First-principles data

## bare α-Al2O3(0001), surface Al atom (bonded to 3 O, and to O of the adsorbate; 0.4 Å above the adsorbate-free surface's top heavy atom) beside reacted HCOOH (split into CHO2 (on Al) and H (on O)), coverage 0.73 per nm²
r2SCAN ΔSCF on r2SCAN+rVV10 geometries results
remark: other products may be lower
core-level Al 2p3/2 binding-energy shift (relative to the substrate's own line): -0.60 eV
initial-state part of the Al 2p3/2 shift (relative to the substrate's own line): -1.07 eV
final-state (screening) part of the Al 2p3/2 shift (relative to the substrate's own line): 0.47 eV